First-principles data

[r2SCAN+rVV10] α-cristobalite SiO2(101) with 4.9 single silanols per nm², band of the O-H stretch of OH bonded to Ga (one mode per cell) at the reacting site after the step Ga-O-H* + HfCl4 → Ga-O-HfCl3* + HCl (earlier: GaMe3 binds at O-H and loses Me as CH4, then H2O replaces the grafted group's Me with OH, releasing CH4 (twice)), 1.6 nm² cell (remark: the product may have lower forms): average bond length for the stretching mode = 0.960 Å, bond-parallel Cartesian force constant k∥ between the two bonded atoms = 50.6 eV/Å²